Calculated properties

r2SCAN meta-GGA gives Cs<sub>2</sub>Mg<sub>4</sub>Se<sub>3</sub>S (Amm2) a cell volume per atom of 30.4 A^3/atom.